Task: estimate the rev-vdW-DF2 result for SbI₂F (Imm2, No. 44).
Answer: formation energy -0.96 eV/atom

Q: What does r²SCAN+rVV10 give for Sc2Cl3 (C2/m)?
A: The calculated least direct gap is 0.80 eV.